When cubic InAgLaSr (space group F-43m, #216) is calculated with HSE06, the bulk modulus is 40 GPa. We ran MACE-MPA-0 (machine-learned potential) on rhombohedral H4SnNBr3 (space group R3, #146) and found that its bulk modulus is 11 GPa. We ran PBEsol on tetragonal PtRhSc2 (space group P4/mmm, #123) and found that its bulk modulus is 152 GPa. We ran r²SCAN on hexagonal IrNi2 (space group P-6m2, #187) (remark: doubtful) and found that its bulk modulus is 257 GPa. We ran PET-OMAD-S (machine-learned potential) on rhombohedral ZrSnCl6 (space group R-3, #148) and found that its bulk modulus is 14 GPa. When tetragonal Ag4LiF5 (space group I4/m, #87) is calculated with SevenNet-0+D3(BJ) (machine-learned potential) (remark: doubtful: the cell is unstable against strain in DFT), the bulk modulus is 45 GPa. We ran PET-OMAD-S (machine-learned potential) on tetragonal Ga4Ti2Ca (space group I4/mmm, #139) and found that its bulk modulus is 80 GPa. When Ba2SrSb2 (space group P-3m1) is calculated with vdW-DF-cx, the bulk modulus is 30 GPa. We ran PET-MAD-S 1.6+D3(BJ) (machine-learned potential) on monoclinic BiAg5Ba2Se6 (space group C2/m, #12) and found that its bulk modulus is 49 GPa. When Sn7S3Se4 (space group R3m) is calculated with PBEsol, the bulk modulus is 58 GPa. When trigonal Zr3SnSTe7 (space group P3m1, #156) is calculated with rVV10, the bulk modulus is 29 GPa. We ran PBEsol on hexagonal MoZr2B6 (space group P6/mmm, #191) and found that its bulk modulus is 268 GPa. We ran PBEsol on rhombohedral CrRbS2 (space group R3m, #160) and found that its bulk modulus is 60 GPa. When tetragonal Sr2GeSiN4 (space group I-4, #82) is calculated with MACE-MPA-0+D3(BJ) (machine-learned potential), the bulk modulus is 137 GPa. We ran SevenNet-0 (machine-learned potential) on orthorhombic Cu2PtNiSr4P4 (space group Imm2, #44) and found that its bulk modulus is 74 GPa. We ran SevenNet-l3i5 (machine-learned potential) on orthorhombic MnW3 (space group Cmmm, #65) (remark: doubtful: it relaxed to a cell whose proportions differ from the given one's by over 8%) and found that its bulk modulus is 314 GPa.